{"formula": "Zn2InAl3O8", "sg": "No. 166", "xc": "PBEsol", "formation energy [eV/atom]": -2.4}
{"formula": "ZrTiAu", "sg": "No. 74", "xc": "PET-OMAD-S (machine-learned potential)", "formation energy [eV/atom]": -0.4}
{"formula": "MgAl3O", "sg": "No. 221", "xc": "r²SCAN+rVV10", "formation energy [eV/atom]": -0.2}
{"formula": "BaAuSn", "sg": "P63/mmc", "xc": "MACE-MPA-0 (machine-learned potential)", "formation energy [eV/atom]": -0.7}
{"formula": "Au2BrI", "sg": "No. 113", "xc": "r²SCAN+D3(BJ)", "formation energy [eV/atom]": -0.2}
{"formula": "GeSiC", "sg": "No. 44", "xc": "HSE06", "formation energy [eV/atom]": 0.4}
{"formula": "AlPS2TeSe", "sg": "No. 1", "xc": "SCAN", "remark": "doubtful: it includes the strain energy of another functional's geometry", "formation energy [eV/atom]": -0.5}
{"formula": "Ni4CuAgAl6", "sg": "C2/m", "xc": "r²SCAN", "formation energy [eV/atom]": -0.5}